DFT results

At the MS1 level, RaSrSTe (R3m) shows a CBM effective mass of 0.43 m_e.

At the mBEEF level, C₈H₂₄N₆NiO₄ (P1̄) (remark: doubtful) shows a CBM effective mass of 7.52 m_e.

According to TASK, AuSb₃O₆ (P2/m) has a CBM effective mass of 0.98 m_e.

At the GAM level, MgCd2ZnTe4 (R3m) (R3m order with 30% unlike pairs) shows a CBM effective mass of 0.10 m_e.

According to r²SCAN, Y₂Si₂O₇ (P2₁/m) (+0.5% biaxial strain in the (010) plane) has a CBM effective mass of 0.49 m_e.

According to OFR2, C₈H₁₄O₆Te₂ (P1̄) has a CBM effective mass of 1.76 m_e.

At the LAK level, Sc2TaNbN4O2 (Pm) (remark: doubtful) shows a CBM effective mass of 1.45 m_e.

According to r²SCAN, CaNb₂Se₆ (C2/m) has a CBM effective mass of 1.27 m_e.

According to WC, HfZrPdS6 (P1) (-2% biaxial strain in the (010) plane) has a CBM effective mass of 0.55 m_e.

At the v2-sregTM level, NaAlS₂ (R3̄m) (on the lattice of AgAlS2) shows a CBM effective mass of 0.29 m_e.

According to HSE06, SnGeSc4Te8 (R3m) (remark: doubtful) has a CBM effective mass of 0.76 m_e.

According to r²SCAN+rVV10, V2OH2F2 (C2/c) (remark: doubtful) has a CBM effective mass of 4.42 m_e.

At the LAK level, CsRb₂Ag₃As₂ (R3̄m) (-3% biaxial strain in the (0001) plane) shows a CBM effective mass of 0.31 m_e.

According to vdW-DF-C09, CsRbPdSi₂ (P3m1) has a CBM effective mass of 0.26 m_e.

At the r²SCAN level, CoAu₃C₆N₆ (P3̄1m) (remark: doubtful: two programs disagree under PBEsol) shows a CBM effective mass of 1.58 m_e.

According to LDA, C24H15F6O8NS8 (P-1) has a CBM effective mass of 3.13 m_e.

At the r²SCAN+D3(BJ)-ATM level, Ba₂Cu₂Cd₂O₅ (C2/m) shows a CBM effective mass of 0.56 m_e.

At the TASK level, Li₄SnS₄ (I4̄2m) shows a CBM effective mass of 1.33 m_e.

At the GGA-PBEsol level, Mg₄ZnSeTe₄ (R3m) shows a CBM effective mass of 0.14 m_e.

According to r²SCAN, BaSr₂Mg₃O₆ (C2) has a CBM effective mass of 0.42 m_e.

According to HSE06, La₂STeH₂ (P3̄m1) (+3% uniaxial strain along [1-100], other dimensions held) has a CBM effective mass of 0.32 m_e.

According to GGA-PBEsol, NaAl2S3I (Cm) (on the lattice of AgAl2S3I) has a CBM effective mass of 0.36 m_e.

At the r²SCAN level, Rb2NiBr5 (I4mm) shows a CBM effective mass of 2.10 m_e.

According to HLE17, ScTaN₂O (P4mm) (at 10 GPa) has a CBM effective mass of 0.33 m_e.